DFT results

* Ni substituting for Si at the coincidence interface of Si-terminated NiSi2(111) with O-terminated α-quartz SiO2(0001), one antisite atom per 0.88 nm², matched at 7:4 surface cells, rotated by 19.1°, SiO2 strained by 2.4% and 2.4%: RPBE (remark: not checked against measurements; an idealized interface, with no sites tried inside the SiO2; the partner has distorted) ΔE_seg for the lowest-energy segregation site, bulk NiSi2 substitutional reference (negative = attractive) 0.42 eV